compound, space group, system, functional, remark, result
diamond cubic Si, Fd-3m, "interstitial Be, net spin 1 μB at charge +1 and 0 μB at charge 0, in a metastable form at charge 0", HISS, such values missed their lab check, emission width at 0 K (electron capture at charge +1) 0.08 eV; emission width at 0 K (hole capture at charge 0) 0.09 eV
monoclinic HfO2, #14, "Os at the Hf position (OsHf), total spin moment of 2 μB in the 0 charge state and 1 μB in the -1 charge state", DFT (r2SCAN), the host also self-traps holes; such values missed their lab check, emission width at 0 K (hole capture at charge -1) 0.49 eV
4H-SiC, -, "vanadium at the Si position, Si_k site, net magnetic moment 0 μB when the charge is +1 and 1 μB when it is 0", DD-r²SCAN, such values missed their lab check, emission width at 0 K (electron capture at charge +1) 0.43 eV; emission width at 0 K (hole capture at charge 0) 0.42 eV
quartz (SiO2), #154, "C at the O position (CO), total spin moment of 0 μB in the +2 charge state and 1 μB in the +1 charge state", DFT (r2SCAN), one charge is never the lowest (negative U); such values missed their lab check, emission width at 0 K (electron capture at charge +2) 0.78 eV
monoclinic Ga2O3, -, "N at the O position (NO), oxygen site having 4 gallium neighbours, mean distance 2.01 Å, excess of spin-up over spin-down worth 1 μB at charge 0 and 0 μB at charge -1, charge 0 relaxed to a metastable form", DD-r²SCAN, the host also self-traps holes; such values missed their lab check, emission width at 0 K (hole capture at charge -1) 0.50 eV
zinc-blende Si0.5Ge0.5, #216, "Se at the Si position (SeSi), ordered alloy, total magnetic moment 0 μB for q = +2 and 1 μB for q = +1", DFT (r2SCAN), such values missed their lab check, emission width at 0 K (electron capture at charge +2) 0.07 eV; emission width at 0 K (hole capture at charge +1) 0.07 eV
cubic diamond (C), -, "substitutional Fe atom (FeC), total spin moment of 1 μB in the +1 charge state and 0 μB in the 0 charge state", DFT (r2SCAN), one charge would lose its carrier to a band; such values missed their lab check, emission width at 0 K (electron capture at charge +1) 0.21 eV
beta-Si3N4, P63/m, "interstitial Ti, net spin 1 μB at charge -1 and 0 μB at charge -2", DD-r²SCAN, one charge is never the lowest (negative U); a lower electronic state was found; such values missed their lab check, emission width at 0 K (hole capture at charge -2) 0.63 eV
wurtzite GaN, #186, "N antisite on the Ga site (NGa), total spin moment of 1 μB in the +1 charge state and 0 μB in the 0 charge state", hybrid DFT (HSE06), such values missed their lab check, emission width at 0 K (electron capture at charge +1) 0.38 eV; emission width at 0 K (hole capture at charge 0) 0.39 eV
zinc-blende GaAs, #216, "pair made of a vacancy on the As sublattice and Si at the Ga position (VAs–SiGa), total spin moment of 0 μB in the 0 charge state and 1 μB in the -1 charge state", DD-r²SCAN, the same atoms are lower as another defect; such values missed their lab check, emission width at 0 K (hole capture at charge -1) 0.11 eV
zircon-type HfSiO4, -, "vacancy on the O sublattice (VO), total spin moment of 0 μB in the -2 charge state and 1 μB in the -3 charge state", DFT (r2SCAN), the spin is unsure; a lower electronic state was found; such values missed their lab check, emission width at 0 K (hole capture at charge -3) 0.54 eV
baddeleyite (ZrO2), -, "vacancy on the Zr sublattice (VZr), net magnetization 1 μB (q = -1), 0 μB (q = -2), metastable geometry for q = -1", HISS, one charge is never the lowest (negative U); such values missed their lab check, emission width at 0 K (electron capture at charge -1) 0.55 eV
diamond-cubic Ge, Fd-3m, "Rh on Ge's site, net spin 0 μB at charge +1 and 1 μB at charge 0", hybrid DFT (HSE06), such values missed their lab check, emission width at 0 K (hole capture at charge 0) 0.08 eV
CuAu-I ordered In0.5Ga0.5As, -, "Ir at the Ga position (IrGa), total spin moment of 1 μB in the +1 charge state and 2 μB in the 0 charge state", HISS, the spin is unsure; such values missed their lab check, emission width at 0 K (electron capture at charge +1) 0.12 eV; emission width at 0 K (hole capture at charge 0) 0.12 eV
wurtzite AlN, #186, "C at an interstitial site (C_i), total spin moment of 0 μB in the +4 charge state and 1 μB in the +3 charge state", DFT (r2SCAN), one charge is never the lowest (negative U); the same atoms are lower as another defect; an unsure charge correction; such values missed their lab check, emission width at 0 K (electron capture at charge +4) 0.61 eV
cubic Y2O3, -, "vacancy on the O sublattice (VO), total spin moment of 1 μB in the +1 charge state and 0 μB in the 0 charge state", DD-r²SCAN, the host also self-traps holes; such values missed their lab check, emission width at 0 K (hole capture at charge 0) 0.48 eV
α-Al2O3, -, "Co at an interstitial site (Co_i), total spin moment of 3 μB in the +2 charge state and 2 μB in the +1 charge state", DFT (r2SCAN), such values missed their lab check, emission width at 0 K (electron capture at charge +2) 0.76 eV; emission width at 0 K (hole capture at charge +1) 0.76 eV